DFT results

With DD-RSH-CAM, we obtain for Re at the Si position (ReSi) in 4H-SiC (on the 2b site with 4 C neighbours at a mean 1.89 Å) a distance from the Re atom to its nearest neighbour, C (charge +2) of 1.92 Å, a displacement of the Re atom from the lattice site (charge +2) of 0.01 Å, a distance from the Re atom to its nearest neighbour, C (charge 0) of 1.97 Å, a displacement of the Re atom from the lattice site (charge 0) of 0.05 Å, a distance from the Re atom to its nearest neighbour, C (charge -1) of 2.01 Å and a displacement of the Re atom from the lattice site (charge -1) of 0.07 Å.